| Crystal | Space group | System | Functional | Remark | Lowest optical phonon at the zone centre (negative if imaginary) [cm⁻¹] |
|---|---|---|---|---|---|
| Mo₃S₅Te | P31m | lattice fixed to that of Hf₃S₅Te | r2SCAN+rVV10 | doubtful: a control may not isolate what it is meant to, or may not be quite as described | -229.4 |
| Ag2ZnSnS4 | I-42m | -0.5% biaxial strain in the (110) plane | r²SCAN | - | 43.56 |
| Au4Si | I-42m | -3% uniaxial strain along [110] | r²SCAN | - | 28.25 |
| Mg₆Hf₂ZrIn₃ | C2/m | 8 GPa | GGA-PBEsol | - | 84.10 |
| Ba₂IrH₅ | I4mm | - | N12-SX | - | 89.75 |
| CaAgAl₄ | F4̄3m | - | PET-OMAD-S (machine-learned potential) | - | -57.72 |
| L10 CoPt | - | [110] axis strained uniaxially by -2.4% | r²SCAN | - | 140.1 |
| TaNbAs₂O₁₀ | Amm2 | - | SevenNet-0 (machine-learned potential) | - | 42.70 |